DFT results

When carborundum (#194) is calculated with LDA (remark: doubtful: it includes the strain energy of another functional's geometry), the energy relative to the P3m1 structure is 767.6 meV/atom.